DFT results

When Bi₂Si₃O₉ in P6₃/m, hexagonal is calculated with r²SCAN+rVV10 (remark: doubtful: it includes the strain energy of another functional's geometry), the E_f is -2.52 eV/atom.